{"compound": "In2Al2PSb3", "space_group": "P3m1", "method": "DFT-LDA", "formation energy [eV atom⁻¹]": -0.1}
{"compound": "ZrAgGe2", "space_group": "P4/nmm", "method": "BLYP", "formation energy [eV atom⁻¹]": -0.2}
{"compound": "Ga3BAs4", "space_group": "R3m", "method": "r2SCAN+D4", "formation energy [eV atom⁻¹]": -0.2}
{"compound": "NiO2F2", "space_group": "P-1", "method": "r2SCAN+rVV10", "formation energy [eV atom⁻¹]": -1.2}
{"compound": "ZrTa3Cr8", "space_group": "P-4m2", "method": "DFT (PBEsol)", "formation energy [eV atom⁻¹]": -0.1}
{"compound": "Sr2AgSb", "space_group": "R-3m", "method": "r2SCAN meta-GGA", "formation energy [eV atom⁻¹]": -0.8}
{"compound": "In2Al2N3As", "space_group": "C2", "method": "r2SCAN meta-GGA", "formation energy [eV atom⁻¹]": -0.6}
{"compound": "CsSnCl3 (caesium tin chloride)", "space_group": "I4/mcm", "method": "DFT-LDA", "formation energy [eV atom⁻¹]": -1.6}
{"compound": "Hf2AgNi", "space_group": "Amm2", "method": "DFT (PBEsol)", "formation energy [eV atom⁻¹]": -0.1}
{"compound": "Ti2Si", "space_group": "P-62m", "method": "DFT (PBEsol)", "formation energy [eV atom⁻¹]": -0.7}
{"compound": "HfAuAl", "space_group": "P-6m2", "method": "DFT (PBEsol)", "formation energy [eV atom⁻¹]": -0.6}
{"compound": "half-Heusler MgPtSn", "method": "r2SCAN+SOC", "formation energy [eV atom⁻¹]": -0.7}